{"compound": "loss of one H atom from adsorbed AlH2Br to the Mo(110) surface, leaving AlHBr* and H*", "method": "harmonic transition-state theory on rev-vdW-DF2", "remark": "this method missed its lab check on barriers", "log10 of the forward rate coefficient in s⁻¹ at 200 °C": 12.7, "log10 of the forward rate coefficient in s⁻¹ at 300 °C": 12.8, "log10 of the forward rate coefficient in s⁻¹ at 400 °C": 12.8, "base-10 logarithm of the reactive sticking coefficient at 300 °C": 0.0}
{"compound": "the reaction Si(CH3)(OC(CF3)(CHC(CF3)(O)))* → hfac* + SiCH3* on Ru(0001)", "system": "hfac: hexafluoroacetylacetonate", "method": "harmonic transition-state theory on optB88-vdW//rev-vdW-DF2", "remark": "the same calculation in rev-vdW-DF2 missed its lab check on barriers", "log10 of the forward rate coefficient in s⁻¹ at 200 °C": 9.7, "log10 of the forward rate coefficient in s⁻¹ at 300 °C": 10.3, "log10 of the forward rate coefficient in s⁻¹ at 400 °C": 10.6, "log10 of the backward rate constant in site⁻¹ s⁻¹ at 300 °C and unit coverages": 10.0}